beta-silicon carbide, point defect Cl_i, charge +1 by r2SCAN + T-matrix (remark: not checked against measurements; the defect's scattering is probably a little low; a charged defect's resonance can depend on the cell's size) → first (lowest) phonon-scattering resonance frequency, from phase shifts, whether sharp or broad 4.6 THz